W5RuPt4 in P4/mmm was studied in DFT (r2SCAN), where its volume per atom equals 15.2 Å³ per atom.

Within OFR2, In replacing Fe in GaCo2Fe in No. 225 (1 out of 8) is found to have a DOS near EF (about ±0.4 eV) of 0.446 states/eV per atom, a spin polarisation of the electronic states near the Fermi level of 7.36 %, a net magnetic moment of the simulation cell (spin only) of 35.44 μB and a highest spin magnetic moment among all atomic sites of 2.799 μB.

Within DFT (r2SCAN), Sn substituting for Al (next to 4 As) in GaAl3P2As2 in P-4m2 (1 in 12) is found to have a substitution energy of 2.14 eV.

A (1 0 0)-oriented surface of SnNb2Hf in No. 11 (slab thickness = 12.7 Å) was studied in MACE-MPA-0 (machine-learned potential), where its surface energy σ equals 1.83 J/m².